orthorhombic WReSiB (Cmcm), pair: Re W | PET-MAD, in a cluster expansion on structures that the potential relaxed and DFT didn't (remark: or higher) | onset temperature of the fully disordered phase (ML-potential cluster expansion) 4000 K